Calculated properties

a free-standing (0001) film of 6 cation layers cut from hexagonal (P-3m1) La2O3, indexed on a 3.9 × 3.9 × 6.1 Å cell, bare by r2SCAN+rVV10 (remark: not checked against measurements) => mean bond length of O bound to 3 cations (at the surface) 2.35 Å, mean Bader charge of O bound to 3 cations (at the surface) -1.37 e
MnP-type RhSb, r2SCAN-relaxed structure, b < a < c by LAK => ballistic conductance per area (across the (111) plane) 0.380 ×10¹⁵ S/m²